Formula, Symmetry, Functional, Result, experiment
Cs₂PbF₄, I4/mmm, r²SCAN, ΔEf -2.7 eV/atom, -
BaGeF6, R-3m, r²SCAN, calculated band-gap energy 7.1 eV, -
LiCu₅I₆, P3m1, "r²SCAN+D4, averaged at 300 K", average hole effective mass 3.08 m_e, -
IrPd₆Pt₉P₂, C2/m, r²SCAN, ΔEf -0.2 eV/atom, -
CsNi₂CoO₆, P-31m, r²SCAN+U, net magnetization 0.0 Bohr magnetons per atom, -
K2RhInH6, R-3m, "a calculation of effective masses (r²SCAN on HSE06's structure, without spin-orbit coupling)", minimum eigenvalue of the hole effective-mass tensor 0.19 m_e; largest principal effective mass of holes 0.36 m_e; splitting between the top two valence bands at the VBM 1.78 eV; smallest vertical gap to the next band up among states near the conduction band edge 0.21 eV; minimum energy spacing between the highest and second-highest valence bands near the band edge 1.68 eV; abs(Ec↑ − Ec↓) 0.00 eV, -
ZnMoTeO₆, P2₁2₁2, r²SCAN+D4, min. optical phonon freq. (Γ point) 61 cm⁻¹; top of the phonon spectrum at Γ with the LO–TO correction applied 986 cm⁻¹; smallest eigenvalue of the total (electronic + ionic) static dielectric tensor 7.27, -
ZrOF₂·3H₂O, Cmcm, r²SCAN+rVV10, static dielectric constant κ 10, -
CsHg₄P₃, P4/mmm, r²SCAN, ΔEf 0.1 eV/atom, -
hexagonal antiperovskite Ba3SbN, P63/mmc, r²SCAN+rVV10, hot-electron cooling rate via polar phonon emission 2.568 eV/ps; Fröhlich phonon emission time of a hot electron 9.6 fs; hot-electron mass 0.514 m_e; hot-hole energy loss rate via polar optical phonon emission 2.195 eV/ps; hot-hole polar optical phonon emission time 11.1 fs; hot-hole effective mass mh* 0.429 m_e, -
2H-barium nickelate, P6₃/mmc, r²SCAN+U, ΔEf -1.9 eV/atom, -
gamma-calcium sulfate, P6₂22, r²SCAN, density 2.55 g/cm³; signed distance to the hull of all other phases (positive above) 13 meV atom⁻¹; cohesive energy 5.11 eV/atom, "density 2.61 g/cm³ (soluble anhydrite, 298 K); CaSO4 (Cmcm): cohesive energy 2887.8 kJ/mol, or 4.9883 eV per atom (298.15 K, enthalpy of atomisation at 298 K)"
CuCdAsSe₄, I-4, r²SCAN+rVV10, calculated Kane energy at the minimum direct band gap 4.60 eV, -
CaPdAl, Pbcm, r²SCAN, density 4.61 g/cm³; signed distance to the hull of all other phases (positive above) -6 meV atom⁻¹; cohesive energy 4.01 eV/atom; density of states at the Fermi energy 0.37 per eV per atom, -
BiSiF₆, R32, r²SCAN+rVV10, density 6.19 g/cm³; signed distance to the hull of all other phases (positive above) 194 meV atom⁻¹; cohesive energy 4.41 eV/atom, -
molybdenum diphosphide (MoP₂), Cmc2₁, "r²SCAN+rVV10, from the Fermi surface", mean free-carrier plasma frequency ωpl 2.10 eV, -